Simulation summary

* NbSi2 (P6222), Cu on Nb's site: r²SCAN relaxation volume (243-site supercell) -2.7 Å³, distance from the defect atom to the nearest Si atom 2.56 Å, displacement of the Cu defect atom from the center of its site 0.11 Å, Bader charge of the Cu defect atom 0.10 e
* AlN, platinum at the aluminum position, lowest-energy configuration for each charge state: DD-r2SCAN (remark: not checked against measurements) relaxation volume (charge -1, Fermi level at the valence band top) 9.0 Å³, relaxation volume (charge -1, Fermi level at the conduction band bottom) 2.0 Å³, slope of the formation energy with tensile biaxial strain in the (001) plane (charge -1, Fermi level at the valence band top) -296 meV/%, slope of the formation energy with tensile strain under uniaxial stress along [100] (charge -1, Fermi level at the valence band top, minimum over orientations) -122 meV/%, slope of the formation energy with tensile strain under uniaxial stress along [100] (charge -1, Fermi level at the valence band top, maximum over orientations) -72 meV/%